DFT results

At the DFT-PBEsol level, the (100) surface of alpha-zirconium monosilicide (d_slab = 7.0 Å) (remark: doubtful: it includes the strain energy of another functional's geometry) shows an E_surf of 2.6 J/m².